Simulation summary

Q: What does DFT-HSE06 give for F on O's site next to a vacancy of Zn in wurtzite ZnO [P63mc] (charge +1, spin 1, about Cs symmetry, nucleus: Zn with 4 O at 1.94 to 2.01 Å, 2.01 Å from the atom with the most spin, mean of 2 alike, the lower in isotropic coupling's size of 2 such)?
A: The zinc-67 nuclear quadrupole coupling constant (NQCC) is 17.5 MHz, the η_EFG is 0.23, the net unpaired spin inside the atomic Voronoi polyhedron is 0.008 electrons, the integrated s spin density inside the atomic PAW sphere is -0.005 electrons, the p-orbital spin population in the atom's PAW sphere is -0.005 electrons and the integrated d spin density inside the atomic PAW sphere is 0.018 electrons.

Q: What does DD-PBE0 on HSE06 geometries give for the (Zn_Ga + Zn_Ga) complex in InGaZnO₄ [P2/m] (Ga and Zn ordered in rows, charge +1, spin 3/2, about Cs symmetry, nucleus: Zn with 4 O at 1.95 to 2.00 Å, part of the defect, 2.52 Å from the atom with the most spin)?
A: The zinc-67 nuclear quadrupole coupling constant (NQCC) is 4.93 MHz and the net unpaired spin inside the atomic Voronoi polyhedron is 0.010 electrons.